Computed values

Within rev-vdW-DF2, ordered Hf$_{0.5}$Zr$_{0.5}$S$_{1.5}$Se$_{0.5}$ (Cm, no. 8) is found to have a volume per atom of 22.9 Å³ per atom. Within DFT-PBEsol, Ti3Mo5 (P4/mmm) is found to have a volume per atom of 15.3 Å³ per atom. Within DFT-PBEsol, ScTi$_2$NbO$_7$ (Cmcm, no. 63) is found to have a volume per atom of 10.2 Å³ per atom. Within DFT-HSE06, chalcopyrite-type CuPN$_2$ (-0.8% biaxial strain in the (100) plane) is found to have a volume per atom of 9.5 Å³ per atom.